Q: What does LAK on r2SCAN geometries give for an H atom (neighbours Ga at 1.59 Å (which has 3 O), Ga at 1.99 Å (5 O); nearest O at 2.46 and 2.62 Å) at an O vacancy holding one H (charge +1; as H on metal; the missing O was bonded to 3 Ga; nearest metals Ga at 1.8 Å, Ga at 2.0 Å, Ga at 2.1 Å, Ga at 2.8 Å and Ga at 3.4 Å) in In-Ga-Zn oxide (amorphous, 1:4:1 metal atomic ratio) (remark: such values missed their lab check, which had only other elements; a learned potential made the glass)?
A: The ²H quadrupole coupling C_Q (eQV_zz/h) is 0.087 MHz and the EFG asymmetry parameter η is 0.18.

Task: estimate the r2SCAN molecular dynamics result for the recoil ejection of F from the surface of α-quartz SiO2(0001) with 9.7 geminal silanols per nm², then modified (added HF: 0.7 per nm²) (kick along the outward normal to the F atom, which has 1 F-Si bond to the surface and lies 2.44 Å below the highest atom, 1.44 nm² cell at 0 K, one trajectory after a recoil of 10.22 eV).
Answer: surface-normal KE of F (t = 57.2 fs) 1.59 eV and surface-normal KE of F (t = 70.7 fs) 1.38 eV

Q: What does ωB97X-D3(BJ) give for the transition state of the gas-phase protolysis Pt(CH3)3Cp + HCl → Pt(CH3)2CpCl + CH4 (singlet path, step 2 of 2)?
A: The Pt–C distance (bond broken in the reaction) is 2.48 Å, the platinum-carbon bond order from Mayer analysis for the bond that the reaction breaks is 0.37, the H–Cl distance (bond broken in the reaction) is 2.24 Å, the hydrogen-chlorine bond order from Mayer analysis for the bond that the reaction breaks is 0.17, the distance between the Pt and Cl atoms that become bonded in the reaction is 3.28 Å and the Mayer bond order (MBO) of the Pt–Cl bond created during the reaction is 0.23.

Task: estimate the r2SCAN+rVV10 result for the reaction [C4H4S]* + Ru(tmm)(CO)3 → [C4H4S]Ru(tmm)(CO)2* + CO (Ru(tmm)(CO)3 = tricarbonyl(trimethylenemethane)ruthenium) at a full inhibitor layer of thiophene (bound by thiophene → C4H4S*; 2.5 per nm²) on Ru(0001) (clean surface) (1.57 nm² cell) (remark: an unconfirmed saddle).
Answer: atoms-in-molecules (AIM) charge of the reacting S atom at the transition state -0.17 e, atoms-in-molecules (AIM) charge of the reacting Ru atom at the transition state 0.82 e and atoms-in-molecules (AIM) charge of the reacting C atom at the transition state 0.59 e

Task: estimate the r2SCAN meta-GGA result for carbon substituting for oxygen in beta-Ga₂O₃ (in its lowest form at each charge) (remark: not checked against measurements).
Answer: V_rel (q = +4, EF = VBM) 9.5 Å^3, ΔV_rel (q = +4, EF = EC) 38.4 Å^3, biaxial strain coefficient of the formation energy ((001) plane, tensile strain positive) in charge state +4, Fermi energy at the valence-band maximum -125 meV/% and strain sensitivity of the charged-state formation energy at the VBM, q = +4, uniaxial tensile stress along [100], signed per unit tensile strain -43 meV/%

Q: What does rev-vdW-DF2 give for pseudomorphic hafnium on a bare TiC (100) surface (remark: the same calculation in r2SCAN+rVV10 missed its lab check on wetting)?
A: The formation energy per atom of monolayer 1 relative to the unstrained bulk metal (negative = wetting) is 0.06 eV, the ΔEf (ML 2) per atom vs. unstrained bulk metal is -0.24 eV, the ΔEf (ML 3) per atom vs. unstrained bulk metal is 0.10 eV, the areal energy cost of depositing the first monolayer from the bulk metal (negative if favorable) is 0.11 J m-2 and the mean adatom binding energy in the first ML, gas-phase atom reference (positive = bound) is 6.42 eV.

Task: estimate the PBEsol on rescaled r2SCAN geometries result for the Al-H pair (Al on Ir's site and interstitial H) in Ir (Fm-3m) (108-site supercell, 2.14 Å apart, sharing 4 host neighbours, H beside 5 Ir) (remark: not checked against measurements).
Answer: binding energy (positive for attraction) 0.023 eV

Task: estimate the ωB97M-V//ωB97X-D3(BJ) result for gaseous WF2(OH) (name: difluoro(hydroxo)tungsten) (remark: not checked against measurements).
Answer: VDE of the anion 1.21 eV

Task: estimate the RPBE//rev-vdW-DF2 result for the (100) surface of Mo5Si3 (I4/mcm) (outer planes as cut: Mo2/Mo2/Si2/Mo2 at depths of 0.0/0.5/1.0/1.9 Å, axes: 9.7 × 9.7 × 4.9 Å) (remark: not checked against measurements).
Answer: work function φ 3.95 eV

Q: What does LAK give for ψ-Au₃In₂ (r2SCAN structure) (remark: the lattice has imaginary phonons at 295 K in one or more functionals)?
A: The Sharvin conductance per unit area through the (0001) plane is 0.461 ×10¹⁵ S/m², the Sharvin conductance per unit area through the (10-10) plane is 0.583 ×10¹⁵ S/m², the Sharvin conductance per unit area through the (11-20) plane is 0.565 ×10¹⁵ S/m² and the Sharvin conductance per unit area through the (10-11) plane is 0.565 ×10¹⁵ S/m².

Task: estimate the HSE06+D3(BJ) result for a near-interface O dangling bond back-bonded to three Hf for amorphous HfO₂ on monolayer MoS₂ (1.5 Å into the amorphous HfO2 from interface 2) (remark: one site in one model; the defect moves or rebonds away from this site; this method missed its lab check; includes rebonding).
Answer: ΔQ (+1/-1) 9.1 amu^½ Å

Task: estimate the ωB97M-V/C-PCM//B3LYP-D4 result for HCl-mediated Ge–S bond scission in the GeS₂ model cluster GeH₂(OH)-SGeH₃ in water (3 further explicit waters, etchant at 1 mol/L, its parts already together, direct path with no adduct) (remark: this method missed its lab check).
Answer: Gibbs free energy of the reactant complex relative to the separated reactants at 25 °C 11.9 kJ/mol, relative free energy of the TS (Ge-Cl formation, Ge-S cleavage and H transfer, separated reactants = 0, 25 °C) 61.5 kJ/mol and ΔGPC relative to isolated reactants (T = 25 °C) 22.2 kJ/mol

Task: estimate the RPBE//rev-vdW-DF2 result for Ir(CH₂CHCH₂)(CO)₃(ads) → Ir(CH₂CCH₂)(CO)₃(ads) + H(ads) on Si-terminated IrSi(011) (axes b < a < c) (remark: this method puts whole depositions too far uphill).
Answer: surface reaction energy ΔE, each adsorbate in its own cell -0.09 eV

Q: What does rev-vdW-DF2 on r2SCAN+rVV10 geometries give for the reaction Si-Si + NH3 → Si-NH2 + H-Si of one molecule with one Si-Si bond in amorphous SiO_x (x = 1.5) in a supercell of composition Si₄₄O₆₆ (at one 2.42 Å bond picked for a low transition state, with the attacked Si bonded to 2 O and 2 Si, and the leaving Si to 2 O and 2 Si at angles of 101°, 105° and 125° to the bond) (remark: barely checked against measurements; the glass is a bond-switching model; other bonds change too; probably about 0.2 eV too low, to judge by coupled cluster on molecules; includes the molecule's move from another atom, where it may react more easily; the search may have missed a lower form)?
A: The activation energy relative to the molecule's lowest-energy state next to the bond is 1.92 eV.

Q: What does RPBE//rev-vdW-DF2 give for MoCp2 adsorbed on Mo(111) (remark: the same calculation in rev-vdW-DF2 missed its lab check)?
A: The formation energy E_f with respect to solid molybdenum and gaseous CH₄ and H₂ is 11.03 eV.

Task: estimate the r2SCAN+rVV10 result for a Cl atom (bonded to Si) of intact adsorbed SiCl4 on hydroxylated monoclinic HfO₂ (-111) facet with 2.3 terminal OH and 2.3 μ-OH groups per nm² (coverage 0.76 per nm²) (remark: at best metastable, as a reacted form is lower).
Answer: bond distance R(Cl–Si) 2.04 Å and height relative to the topmost heavy atom of the surface before adsorption 3.3 Å

Q: What does r2SCAN+rVV10 give for a single Mo adatom on 3% biaxially tensile-strained Cu(110) (remark: this method missed its lab check on metal adatoms; the adatom is metastable, as it's lower once it enters or rearranges the surface)?
A: The ΔE_ads from the free atom (negative = exothermic) is -3.121 eV.

Q: What does HSE06 hybrid DFT give for GaN (wurtzite), Li content 12.5% and Nb content 12.5% of cation sites (stress-free, one quasi-random Ga36Li6Nb6N48 cell) (remark: not checked against measurements)?
A: The a-axis length is 3.253 Å and the lattice parameter c is 5.109 Å.

Q: What does LAK on r2SCAN geometries give for the metal atom (of those within 4 Å) whose 1s level changes most at an O vacancy (charge +2) in low-density amorphous InGaZnO₄ (4.75 g/cm³) (remark: such values missed their lab check; a learned potential made the glass; some sites include a lasting rearrangement of the glass)?
A: The mean absolute ⁶⁷Zn NQCC (C_Q) across 10 sites where that atom is Zn is 48.9 MHz, the min abs(C_Q) of ⁶⁷Zn over 10 sites where the atom is Zn is 15.0 MHz, the ⁶⁷Zn NMR quadrupolar coupling magnitude abs(C_Q), highest of 10 Zn sites is 58.1 MHz, the 1σ variation over 10 Zn sites in the unsigned ⁶⁷Zn NMR quadrupolar coupling C_Q is 12.6 MHz, the absolute ⁷¹Ga C_Q (mean of 8 sites where that metal is Ga) is 33.4 MHz and the magnitude of the weakest ⁷¹Ga NMR quadrupolar coupling C_Q among 8 such Ga sites is 11.7 MHz.

Task: estimate the r2SCAN+rVV10 result for a shorted capacitor of wurtzite Al0.67Sc0.33N (0001) between Zr(0001) electrodes (8 cation planes thick, ordered alloy with zigzag chains of the rarer cation, hcp Zr strained to fit the film, single domain, at the interface that the polarization points away from) (remark: not checked against measurements; an interface reacted).
Answer: areal density of Sc(film)–Zr(electrode) contacts 10.9 per nm², d_min(Sc_film–Zr_electrode) 3.04 Å and mean contact distance between the film's scandium and the electrode's zirconium atoms 3.05 Å

Task: estimate the scalar-relativistic r2SCAN result for a pair of neutral Cr and Mo atoms in vacuum (lowest electronic state found, classical scattering by the repulsive part of the potential, by centre-of-mass energy) (remark: not checked against measurements).
Answer: momentum-transfer cross section at 100 eV 3.50 Å², momentum-transfer cross section at 300 eV 2.31 Å², momentum-transfer cross section at 1000 eV 1.34 Å² and momentum-transfer cross section at 3000 eV 0.692 Å²

Task: estimate the rev-vdW-DF2//r2SCAN+rVV10 result for the reaction [C2H3O2]* + WF6 → F* + [C2H3O2]WF5* at a full inhibitor layer of acetic acid (bound by AcOH → C2H3O2* + ½ H2; 5.6 per nm²) on bare TiN(100) surface (1.78 nm² cell) (remark: not checked against measurements; an unconfirmed saddle; its electronic state is in doubt; the adsorbed precursor is ionized, so this holds only at about one per cell).
Answer: ΔE‡ (from the adsorbed state) 0.94 eV

Q: What does r2SCAN + Boltzmann transport with a constant mean free path give for TaPtTe5 (Cmcm) (r2SCAN structure, axes a < b < c) (remark: not checked against measurements; without dispersion, so weakly bound layers or chains may lie too far apart)?
A: The three-axis-averaged transverse orbital Δρ/ρ(0) at Bℓ = 100 T nm (ℓ the mean free path) is 2.4 %, the three-axis-averaged transverse orbital Δρ/ρ(0) at Bℓ = 1000 T nm (ℓ the mean free path) is 60 %, the relative resistivity change from orbital motion in a longitudinal magnetic field, averaged over three axes at Bℓ = 100 T nm is 1.1 % and the relative resistivity change from orbital motion in a longitudinal magnetic field, averaged over three axes at Bℓ = 1000 T nm is 14 %.

Q: What does HSE06 on r2SCAN+rVV10 geometries give for P21/c ZrO₂ with N substituting on 3.12% of anion sites, charge-balanced by O vacancies at 1.56% site concentration (stress-free, Zr32O61N2 cell) (remark: not checked against measurements)?
A: The relative energy with respect to the ferroelectric Pca2_1 phase is -70.0 meV per formula unit.